Computed values

Q: What does WC give for NiSi in Pmmn (uniaxial [010] strain of +0.5%)?
A: The electronic DOS in a window of about ±0.2 eV centered on the Fermi energy is 0.274 states/eV per atom and the average band velocity magnitude at EF is 5.865 10⁵ m/s.

Task: estimate the GGA-PBE result for Mo in Im-3m.
Answer: electronic DOS in a window of about ±0.2 eV centered on the Fermi energy 0.631 states/eV per atom, average band velocity magnitude at EF 7.844 10⁵ m/s, Hill-averaged shear modulus GH 117.3 GPa, polycrystalline Young's modulus (Hill) 306.0 GPa, elastic constant C11 459.7 GPa and elastic constant C12 160.1 GPa
As measured, it has a shear modulus of 117 GPa (297 K), a Young's modulus of 329 GPa (fibre), a C11 of 460 GPa (bcc) and a C12 of 172 GPa (single crystal, 293 K).

Q: What does GGA-PBEsol give for Bi2VSr in I4/mmm (-1.5% (001) biaxial strain)?
A: The electronic DOS in a window of about ±0.2 eV centered on the Fermi energy is 0.658 states/eV per atom, the spin polarization around the Fermi energy is 32.20 %, the maximum atom-resolved spin moment is 2.428 Bohr magnetons, the E_strain is 3.126 meV/atom and the mean biaxial stress (tension positive) is -1.090 GPa.

Q: What does GGA-PBEsol give for BiV3Sb in R-3m ((0001) plane strained biaxially by +1%, remaining dimensions unchanged)?
A: The electronic DOS in a window of about ±0.2 eV centered on the Fermi energy is 1.115 states/eV per atom, the E_strain is 2.803 meV/atom and the mean biaxial stress (tension positive) is 2.544 GPa.